formula	space group	theory	E$_f$ [eV atom⁻¹]
Cs$_2$Cd$_3$S$_6$	#15	r²SCAN+rVV10	-0.8
CaAgCoF$_6$	#5	r²SCAN+U	-2.6